Within G0W0 with spin-orbit coupling, BrClPd (No. 4) is found to have a calculated band-gap energy of 1.68 eV. Within r²SCANh, SbB2O4F (P31) is found to have a calculated band-gap energy of 5.62 eV. F4IK (No. 140) was studied in PBE0, where its calculated band-gap energy equals 5.35 eV. Ba3Fe3O7 (No. 15) was studied in DFT (r2SCAN), where its calculated band-gap energy equals 1.19 eV.